{"compound": "TiN-gated GaN with a 10-monolayer nitride barrier (layer sequence 8×Al, 2×Ga) and In in channel monolayer 2 at strain ε = −1%", "method": "PBE", "remark": "planes in order from the GaN", "sheet density [10¹²/cm²]": 17.7, "mean barrier height [eV]": 1.78, "least buckling of a nitride plane [Å]": 0.59, "depth of the electron gas [Å]": 3.82, "subband splitting [eV]": 0.909}